C10H10N4O2S2 in P-1 was studied in r2SCAN+rVV10, where its formation energy equals -0.1 eV per atom.
C6H16Br4N2Pb in P2_1/c, #14 was studied in r2SCAN+rVV10, where its formation energy equals -0.3 eV per atom.
La2Au3Si in Pmm2 was studied in r2SCAN meta-GGA, where its formation energy equals -0.9 eV per atom.
Within r2SCAN meta-GGA, Pd7ZnP2 in I4/mmm, #139 is found to have a formation energy of -0.5 eV per atom.